Calculated properties

rSCAN gives monoclinic ordered Zr1.5Ti0.5B (No. 8) (remark: doubtful: it includes the strain energy of another functional's geometry) an enthalpy of mixing ΔH_mix from the C2/m end members Zr2B and Ti2B of 38.23 meV/atom.